Calculated properties

We ran a mean-field microkinetic model on rev-vdW-DF2 (worse than guessing on published processes) on thermal ALD of NiSi on Ni/Si-terminated NiSi(010) (axes b < a < c) from Ni(EtCp)2, then SiH2Cl2 (doses: 10 Pa for 2 s then 100 Pa for 10 s, with 5 s purges) (remark: this model missed its lab check; growth from the precursor alone may be false; the model has no sink for the precursor's carbon, so any that stays limits growth; some by-products' volatility is assumed; no growth of NiSi, with solid C favoured; that may be false, as this functional puts deposition too far uphill) and found that its net Ni growth per cycle (200 °C) is 0.044 atoms/nm² and its net Si growth per cycle (200 °C) is 0.044 atoms/nm².

We ran a mean-field microkinetic model on rev-vdW-DF2 (worse than guessing on published processes) on thermal ALD of Ni on Ni(111) from Ni(CO)4, then O3, then H2 (doses: 10 Pa for 2 s then 100 Pa for 10 s then 100 Pa for 10 s, with 5 s purges) (remark: this model missed its lab check; may miss an oxide, with no Hubbard U; the model has no sink for the precursor's carbon, so any that stays limits growth; saturation is unsure, as dense layers rebuild the surface; unlimited, CVD-like growth from an endless supply of gas) and found that its net Ni growth per cycle (100 °C) is 5.7 atoms/nm² and its net Ni growth per cycle (200 °C) is 2200 atoms/nm².